Q: What does LDA give for TiBrCl2 [P1]?
A: The formation energy is -2.0 eV/atom.

Task: estimate the WC result for ZrTi2Pt3GeSi2 [Cm] (remark: doubtful: it includes the strain energy of another functional's geometry).
Answer: energy of mixing from Ti3Pt3GeSi2 and Zr3Pt3GeSi2 in the Imm2 structure 10.32 meV/atom

Task: estimate the SCAN result for CaZn4Te5 [I-4m2] (remark: doubtful: it includes the strain energy of another functional's geometry).
Answer: formation energy -0.6 eV/atom

Q: What does rVV10 give for GeSbSe3 [R-3]?
A: The formation energy is -0.2 eV/atom.

Q: What does HSE06 give for Hf2MnRh [P4/mmm] (+1.6% [110] uniaxial strain)?
A: The calculated band gap is 0.0 eV.

Task: estimate the r2SCAN result for Zn2C [P63/mmc] (on the lattice of Al2C).
Answer: density of states within about 0.2 eV of the Fermi level 0.423 states/eV per atom

Q: What does r2SCAN+D3(BJ) give for Sn2SiS2Se4 [P3m1] (under 2 GPa)?
A: The calculated band gap is 0.5 eV.

Q: What does PBEsol give for V2Mn3Al [Cmmm] (-0.8% [100] uniaxial strain) (remark: doubtful)?
A: The calculated band gap is 0.0 eV.

Q: What does r2SCAN+D3(BJ) give for SO2 [P2_12_12_1] (under 4 GPa)?
A: The calculated band gap is 2.5 eV.

Q: What does HSE06 give for MgBeGe2P4 [I-4] (+1% biaxial strain in the (110) plane)?
A: The lowest optical phonon at the zone centre (negative if imaginary) is 126.9 cm⁻¹.

Task: estimate the LDA+SOC result for ScMnFe2Co2 [Imm2].
Answer: net magnetic moment 1.7 μB/atom

Q: What does r2SCAN+rVV10 give for Fe8Sb3As [I4mm]?
A: The density of states within about 0.4 eV of the Fermi level is 0.484 states/eV per atom, the spin polarisation near the Fermi level is -27.02 % and the largest spin moment on one atom is 2.944 μB.

Q: What does SevenNet-l3i5 (machine-learned potential) give for MnCo3 [R-3m] (lattice fixed to that of RuCo3) (remark: without LO-TO splitting)?
A: The highest zone-center phonon frequency is 366 cm-1.

Q: What does RPA@r2SCAN give for Ir2Ni4In2BC [I4/mmm]?
A: The formation energy is -0.1 eV/atom.

Task: estimate the PBEsol+D3 result for Cu2HgSnSTe2Se [Cm].
Answer: density of states within about 0.2 eV of the Fermi level 0.108 states/eV per atom

Task: estimate the r2SCAN result for Nb2IrCu [P4/mmm] (lattice fixed to that of Nb2IrPd).
Answer: density of states within about 0.2 eV of the Fermi level 0.879 states/eV per atom, mean Fermi velocity 4.504 10⁵ m/s, Drude plasma energy (mean over directions) 6.210 eV, Drude plasma energy (in the basal plane) 6.741 eV, Drude plasma energy (along c) 4.983 eV and resistivity times mean free path, ρλ (mean over directions) 7.033 10⁻¹⁶ Ω m²

Q: What does PBEsol give for CsAuClF2 [C2/m]?
A: The bulk modulus is 10 GPa.

Task: estimate the PET-MAD-S 1.6 (machine-learned potential) result for Ga2Al2PSb3 [P3m1].
Answer: lowest optical phonon at the zone centre (negative if imaginary) 44.10 cm⁻¹, mean lattice thermal conductivity at 300 K 21.72 W/(m K), lattice thermal conductivity across the c axis at 300 K 25.22 W/(m K), lattice thermal conductivity along the c axis at 300 K 14.71 W/(m K) and mean lattice thermal conductivity at 300 K with a single isotope of each element 22.07 W/(m K)

Q: What does LDA+SOC give for FrKCl2 [R-3m]?
A: The volume is 34 Å³/atom.

Q: What does LAK give for Sr4Al6O12Te [I-43m] (remark: doubtful: it includes the strain energy of another functional's geometry)?
A: The formation energy is -3.3 eV/atom.

Task: estimate the MS1 result for MgPdTe [F-43m].
Answer: density of states within about 0.2 eV of the Fermi level 0.082 states/eV per atom

Q: What does r2SCAN give for Ta3TiC2Sn2 [P3m1]?
A: The density is 11.42 g/cm³, the mean distance to the nearest neighbour is 2.370 Å, the lattice constant a is 3.237 Å, the lattice constant c is 13.66 Å and the mean distance from the Ta site to its 3 nearest neighbours is 2.188 Å.

Q: What does HSE06 give for MgAgAs [P4/nmm]?
A: The elastic constant C33 is 113.5 GPa, the elastic constant C44 is 34.89 GPa, the Poisson's ratio (Hill average) is 0.315, the longitudinal speed of sound in a polycrystal is 4.370 km/s, the transverse speed of sound in a polycrystal is 2.269 km/s and the elastic Debye temperature is 282.9 K.

Task: estimate the HSE06 result for Sn2CGe [P-4m2].
Answer: density of states within about 0.2 eV of the Fermi level 0.020 states/eV per atom